Calculated properties

SrY4Ag5 in P4/mmm, #123 by PBEsol+SOC => calculated bandgap energy 0.0 eV
Ti4W5 in P-3m1, #164, (10-10) plane strained biaxially by +1% by HSE03 => calculated bandgap energy 0.0 eV
Zn5OTe4 in I-4, #82 by evGW0@r2SCAN => calculated bandgap energy 1.7 eV
Zn3HgS2Se2 in R3m by evGW0@PBEsol => calculated bandgap energy 1.6 eV